First-principles data

GW (G0W0 from LDA) run on matlockite-type SrFCl (P4/nmm, tetragonal) finished: calculated E_g (direct) = 8.939 eV
WC run on monoclinic In2Al4Sb3As3 (Cm, monoclinic) finished: average volume per atom = 28 Å^3/atom
DFT-PBEsol run on cubic Ga3Zn (Pm-3m, cubic), cell parameters taken from Au3Zn finished: lowest optical phonon frequency at Γ (imaginary shown as negative) = 82.35 cm-1
DFT-PBE run on trigonal ordered Sn0.5Si1.5GeC (P3m1, trigonal) finished: density of electronic states g(E) within roughly 0.2 eV on either side of the Fermi level = 0.183 states/eV per atom
MACE-MPA-0 (machine-learned potential) run on NbNiAl2 (I-4m2), +1.5% biaxial strain in the (001) plane finished: average volume per atom = 15 Å^3/atom
DFT-PBEsol run on rhombohedral LiY3Pd2Cd2 (R-3m, rhombohedral) finished: calculated bandgap energy = 0.0 eV
SCAN run on rhombohedral ZrNbC2 (R-3m, rhombohedral), +1.5% uniaxial strain parallel to [0001] finished: density of states at the Fermi level = 0.322 states/eV per atom, average Fermi velocity = 7.031 10⁵ m/s
LDA (VWN) run on trigonal MoSSe (P3m1, trigonal), cell parameters taken from HfSSe finished: average Fermi velocity = 1.661 10⁵ m/s
DFT-PBEsol run on monoclinic ordered Mg0.25Cd0.5Zn0.25S (Pm, monoclinic), biaxial ε_∥ = +1.2%, (001) plane finished: average volume per atom = 23 Å^3/atom
SevenNet-0 (machine-learned potential) run on orthorhombic PtAuSn8 (C222, orthorhombic) finished: incompressibility = 54 GPa
rVV10 run on trigonal YI (P-3m1, trigonal) (remark: without LO-TO splitting) finished: ω_max(Γ) = 196 cm-1
PBE0@PBE run on Rb2AgInCl6 double perovskite (Fm-3m) finished: calculated bandgap energy = 3.1 eV